First-principles data

InGaZnO4 (space group R3m, no. 160), +1% uniaxial strain along [11-20]
functional: PBEsol
average strain perpendicular to the loading direction: -0.350 %

TaCuAl10 (space group R-3), -2% uniaxial strain along [0001]
functional: PBEsol
average strain perpendicular to the loading direction: 0.696 %

Fe2Co5Ni (space group P4/mmm, no. 123), +1% uniaxial strain along [001]
functional: PBEsol
average strain perpendicular to the loading direction: -0.316 %

Cd2ZnN2 (space group I4/mmm, no. 139), -1.5% uniaxial strain along [110]
functional: PBEsol
average strain perpendicular to the loading direction: 0.605 %

Hf2ZrMoN4 (space group P3m1, no. 156), +1.6% uniaxial strain along [11-20]
functional: PBEsol
average strain perpendicular to the loading direction: -0.354 %

ordered Ge0.2Si0.8 (space group R3m, no. 160), +2% uniaxial strain along [0001]
functional: PBE
average strain perpendicular to the loading direction: -0.301 %

TiS2 (space group P-3m1, no. 164), +1.2% uniaxial strain along [1-100]
functional: PBE+D3(BJ)
average strain perpendicular to the loading direction: -0.211 %

C14 Laves phase TiFe2 (space group P63/mmc), +3% uniaxial strain along [11-20]
functional: PBEsol
average strain perpendicular to the loading direction: -0.916 %

Cd5S2SeTe2 (space group R3m, no. 160), -0.75% uniaxial strain along [0001]
functional: r²SCAN
average strain perpendicular to the loading direction: 0.229 %

PtAgCu2 (space group R-3m), -1.6% uniaxial strain along [0001]
functional: PBE
average strain perpendicular to the loading direction: 0.441 %

Bi2O2Se (space group I4/mmm, no. 139), -0.8% uniaxial strain along [001]
functional: PBEsol
average strain perpendicular to the loading direction: 0.162 %

PdCoOS (space group R3m, no. 160), +1.2% uniaxial strain along [0001]
functional: PBEsol
average strain perpendicular to the loading direction: -0.471 %